Computed values

Q: What does PBE+D3(BJ) give for an ultrathin sheet of monoclinic CdGeI<sub>4</sub> (space group Pm) (1 monolayer)?
A: The average nearest-neighbor distance ⟨d<sub>NN</sub>⟩ is 3.004 Å, the thickness t measured between outermost atomic centres is 3.525 Å, the unit-cell parameter a is 4.233 Å and the b-axis lattice constant is 7.304 Å.

Task: estimate the r²SCAN result for NaCl-type lanthanum arsenide.
Answer: average DOS within approximately ±0.4 eV of the Fermi level 0.095 states/eV per atom